Simulation summary

Al5N3As2 (C2, monoclinic)
functional: MS-PBEl
electron effective mass m*: 0.29 m_0

CaLa2Zn (P4mm, tetragonal), (110) slab, film 5.2 angstroms in thickness
functional: PBEsol
vacuum work function: 2.93 eV